DFT results

- reaction RhCl(PF₃)₂* + Al* → Rh(PF₃)₂* + AlCl* on the Rh(100) surface: harmonic transition-state theory on optB88-vdW//rev-vdW-DF2 (remark: the same calculation in rev-vdW-DF2 missed its lab check on barriers; a bond is so stretched that an adsorbate may be little more than its pieces; the barrier may be far too high, as the path may not begin at the reactant's lowest pose) common logarithm of the rate constant of the forward reaction in s⁻¹ per site, at 200 °C and unit coverages 7.9, common logarithm of the rate constant of the forward reaction in s⁻¹ per site, at 300 °C and unit coverages 8.7, common logarithm of the rate constant of the forward reaction in s⁻¹ per site, at 400 °C and unit coverages 9.2